Calculated properties

## reaction [Cu(C5H7O2)(H2O)](aq) ⇌ [Cu(C5H7O2)(OH)]⁻(aq) + H⁺(aq), ligand, in any protonation state: acetylacetonate
ωB97M-V/SMD//B3LYP-D4 with no outer waters and a literature proton hydration energy results
remark: this method missed its lab check; the method's mean absolute error on like measurements is 4.1 log units
ionisation constant pKa at 25 °C: 11.3
standard Gibbs free energy of reaction at 25 °C: 64.5 kJ/mol

## wurtzite Al0.75Sc0.25N with Lu on 12.5% of the cation sites, stress-free, one quasi-random Al30Sc12Lu6N48 cell, uniform polarization reversal through the layered hexagonal structure
r2SCAN+rVV10 results
remark: not checked against measurements
ferroelectric switching barrier: 97.7 meV per formula unit
E_reversed − E_initial (dopants fixed in place): 7.9 meV per formula unit
Psp (half the switching charge along c): 104.2 μC cm⁻²

## reaction of HF with GeH2(SiH3)–SiH3 (model compound for SiGe) that cleaves the Ge–Si linkage in aqueous solution, direct mechanism with no adduct intermediate, 3 additional explicit waters, etchant concentration 1 mol/L
ωB97M-V/SMD//B3LYP-D4 results
remark: this method missed its lab check; ωB97M-V's barriers for Ge and SiGe are far above those from measured etch rates
Δ‡G at 25 °C (greatest increase from the reactants or any preceding local minimum): 173.9 kJ/mol
log10 of the Eyring rate constant per bond (s⁻¹) at 25 °C and 1 M etchant: -17.7
log10 of the bimolecular Eyring rate constant per bond (L mol⁻¹ s⁻¹, 25 °C, dilute limit): -17.7

## amorphous 1:3:2 indium-gallium-zinc oxide, Zn atom (bonded to 4 O; 3.59 Å from the defect) at an O vacancy holding one H (charge -1; as H on metal; the missing O was bonded to 1 In, 1 Ga and 2 Zn; nearest metals Ga at 1.5 Å, Zn at 1.9 Å, Zn at 2.6 Å, In at 2.7 Å and Ga at 3.6 Å)
DFT-r2SCAN results
remark: not checked against measurements; a learned potential made the glass; it may ionize in a larger cell; metals trap two of the electrons, and in HSE06 such forms are almost never as stable as charge +1; without the cell's charged background, about 0.2 eV higher per unit of positive charge; with the core hole its sign may differ
initial-state zinc 1s core-electron binding energy minus its mean value in the film without defects: 0.11 eV
change in the atom's initial-state Zn 1s binding energy on introducing the defect: -0.04 eV

## low-density amorphous InGaZnO4 (5.53 g/cm³), In atom (bonded to 5 O; 3.96 Å from the defect) at an O vacancy holding two H (charge +2; as one H on metal and a hydroxyl; the missing O was bonded to 2 In and 2 Zn; nearest metals In at 1.9 Å, In at 2.1 Å, Zn at 2.4 Å, Zn at 3.1 Å and Ga at 3.6 Å)
DFT-r2SCAN results
remark: not checked against measurements; a learned potential made the glass; without the cell's charged background, about 0.2 eV higher per unit of positive charge; with the core hole its sign may differ
initial-state indium 1s core-electron binding energy minus its mean value in the film without defects: 0.82 eV
change in the atom's initial-state In 1s binding energy on introducing the defect: 0.04 eV

## cubic aluminum monophosphide (AlP) [F-43m], (111) intrinsic stacking fault
LDA on r2SCAN geometries results
electron potential energy discontinuity at the fault, positive if higher on the cation-face side: 0.061 eV

## hydroxylated monoclinic HfO2(-111), with 2.3 terminal OH and 2.3 bridging OH per nm², surface Hf atom (bonded to 6 O, and to O of the adsorbate; 1.9 Å below the adsorbate-free surface's top heavy atom; one of 2 alike) beside intact adsorbed MeSO3H, coverage 0.76 per nm²
HSE06 ΔSCF on r2SCAN+rVV10 geometries results
remark: its lab check passed, but had no case like this; its calibration, in a metal, may not carry over; at best metastable, as a reacted form is lower; less sure for a transition metal in a compound
Hf 4f7/2 binding energy (referenced to the vacuum level of the adsorbate-free surface, calibrated to one measured line): 21.55 eV

## MoO2I2 adsorbed on Si-terminated Mo5Si3(110)
optB88-vdW//rev-vdW-DF2 results
remark: the same calculation in rev-vdW-DF2 missed its lab check on binding energies
ΔG of adsorption at 200 °C and a pressure of 10 Pa, harmonic adsorbate model: -1.88 eV
ΔG of adsorption at 300 °C and a pressure of 10 Pa, harmonic adsorbate model: -1.59 eV
ΔG of adsorption at 400 °C and a pressure of 10 Pa, harmonic adsorbate model: -1.29 eV

## am-Ga2O3, O atom (bonded to 3 Ga; 3.43 Å from the defect) at interstitial H (charge -1; as a hydroxyl; nearest metals Ga at 2.4 Å, Ga at 2.4 Å, Ga at 2.5 Å, Ga at 2.8 Å and Ga at 3.2 Å)
LAK on r2SCAN geometries results
remark: such values missed their lab check; a learned potential made the glass; metals trap two of the electrons, and in HSE06 such forms are almost never as stable as charge +1; includes a lasting rearrangement of the glass
C_Q(¹⁷O): 3.61 MHz

## an isolated pair of neutral P and Cu atoms, lowest electronic state found, relative to the separate atoms
scalar-relativistic Hartree-Fock results
remark: not checked against measurements
interatomic potential at 0.2 Å: 8294.1 eV
interatomic potential at 0.25 Å: 5200.1 eV
interatomic potential at 0.3 Å: 3399.9 eV
interatomic potential at 0.35 Å: 2294.4 eV
interatomic potential at 0.4 Å: 1588.1 eV
interatomic potential at 0.45 Å: 1136.3 eV

## rocksalt MgO, (111) film clamped to the lattice of VN, space group R-3m, pseudocubic axes a ≤ b ≤ c
PBEsol on r2SCAN+rVV10 geometries results
remark: not checked against measurements
⟨Z*aa⟩ of Mg: 1.95 e
avg. Mg Born effective charge (BEC, bb component): 1.95 e
average dynamical effective charge of magnesium in the c direction: 1.95 e
⟨Z*aa⟩ of O: -1.95 e
avg. O Born effective charge (BEC, bb component): -1.95 e
average dynamical effective charge of oxygen in the c direction: -1.95 e

## amorphous SiO2 with 4.1 OH/nm², reaction [C4H9O3P]H* + Ru(EtCp)2 → [C4H9O3P]Ru(EtCp)* + EtCpH (Ru(EtCp)2 = bis(ethylcyclopentadienyl)ruthenium) at a full inhibitor layer of butylphosphonic acid (bound by BuPO3H2 + OH* → PC4H10O3* + H2O; 3.4 per nm²), in-plane cell area 1.45 nm², pressure of the gas 10 Pa
transition-state theory on optB88-vdW//r2SCAN+rVV10 results
remark: not checked against measurements; an upper limit; assumes that the by-product leaves freely; from a constrained structure, not a true saddle; one patch of a glass that a learned potential made; the final products' energy is unknown; the slab has a lower form; with estimated vibrations
log10 of net reaction events per site per second at 150 °C, disregarding competing reactions: -24.9
log10 of net reaction events per site per second at 250 °C, disregarding competing reactions: -20.8
log10 of net reaction events per site per second at 350 °C, disregarding competing reactions: -18.0